Calculated properties

GGA-PBEsol predicts that the band of the symmetric N-C stretch of CH3 bonded to N (4 modes per cell) at the reacting site after the step Hf(NMe2)4 → Hf(NMe2)3* + NMe2* on bare Ru(0001) surface (slab model with a cell area of 1.0 nm²) (remark: such values missed their lab check in r2SCAN+rVV10; the product may have lower forms) has a harmonic wavenumber (intensity-weighted mean) of 954 cm-1.
HSE06 on r2SCAN geometries predicts that an O atom (bonded to 2 In and 1 Zn; 2.88 Å from the defect) at an O vacancy holding one H (charge +1; as H on metal; the missing O was bonded to 2 In and 1 Ga; nearest metals Ga at 1.7 Å, In at 2.2 Å, In at 2.3 Å, Ga at 3.0 Å and Zn at 3.1 Å) in amorphous InGaZnO4 of low density (4.75 g/cm³) (remark: such values missed their lab check; a learned potential made the glass) has a quadrupole coupling C_Q of ¹⁷O of 5.42 MHz.
HSE06 on r2SCAN geometries predicts that a Zn atom (bonded to 5 O; 2.46 Å from the defect) at interstitial H (charge -1; as a hydroxyl; nearest metals Ga at 2.4 Å, Zn at 2.5 Å, Zn at 2.7 Å, Ga at 3.2 Å and Ga at 3.2 Å) in a-Ga-Zn-O (cation ratio Ga:Zn = 2:1) (remark: such values missed their lab check; a learned potential made the glass; metals trap two of the electrons) has a quadrupole coupling C_Q of ⁶⁷Zn of 15.3 MHz.
r2SCAN+rVV10//rev-vdW-DF2 gives Al(hfac) adsorbed on Al-terminated θ-CuAl2(001) precovered with 8.2 F per nm² (1.83 nm² cell, hfac: hexafluoroacetylacetonate) (remark: the same calculation in rev-vdW-DF2 missed its lab check on clean surfaces; the surface itself rearranges; may include a further rebuilding of the surface) a formation energy (against Al(s), H2O(g), CH4(g), HF(g) and H2(g)) of 7.48 eV and a change in adsorption energy from the clean surface (positive if weaker) of -0.08 eV.
HSE predicts that a Se atom occupying a Si lattice site (SeSi) in zinc-blende SiGe [F-43m] (an ordered alloy, charge +1, spin 1/2, about Td symmetry, nucleus: Ge with 4 Si at 2.40 Å, 6.6 Å from the atom with the most spin, mean of 12 alike) (remark: the isotropic part lacks core polarization) has an isotropic ⁷³Ge hyperfine coupling a of -2.42 MHz and an axial ⁷³Ge hyperfine coupling b (A∥ = a + 2b) of 0.00 MHz.
binary-encounter-Bethe (BEB) theory on G0W0 levels//ωB97X-D3(BJ) predicts that gaseous B(allyl)Me2 (name: (allyl)dimethylborane) (remark: not checked against measurements) has a total electron-impact ionization cross section at 10 eV of 0.0872 Å², a total electron-impact ionization cross section at 12 eV of 0.529 Å², a total electron-impact ionization cross section at 15 eV of 2.10 Å², a total electron-impact ionization cross section at 20 eV of 6.01 Å², a total electron-impact ionization cross section at 30 eV of 11.6 Å² and a total electron-impact ionization cross section at 50 eV of 15.9 Å².
HSE gives the oxygen vacancy with added hydrogen near the interface between SiO2 and (001) silicon (a-SiO2 side of interface 1, d = 0.5 Å) (remark: one site in one model; the passivant doesn't stay bonded at the defect; its rebonding leaves an atom further out short of a bond; not checked against measurements) a binding energy (positive if bound) relative to a free H atom (charge +2 before and after) of 1.26 eV.
transition-state theory on rev-vdW-DF2//r2SCAN+rVV10 predicts that the reaction O-WCl4* + N2H4 → O-WCl3(NHNH2)* + HCl (co-reactant's ligand exchange; following O-H* + WCl5 → O-WCl4* + HCl; the grafted W is bonded to one O and one OH of the surface) on α-cristobalite SiO2(101) terminated by 4.9 non-geminal single silanol groups per nm² (1.63 nm² simulation cell) (remark: r2SCAN+rVV10 missed its lab check on barriers; the products lie above the transition state; the saddle may be that of another motion) has a log10 of the rate constant of crossing the barrier in s⁻¹ (from the adsorbed state, 100 °C) of -2.8, a log10 of the rate constant of crossing the barrier in s⁻¹ (from the adsorbed state, 200 °C) of 0.5, a log10 of the rate constant of crossing the barrier in s⁻¹ (from the adsorbed state, 300 °C) of 2.7 and a log10 of the rate constant of crossing the barrier in s⁻¹ (from the adsorbed state, 400 °C) of 4.2.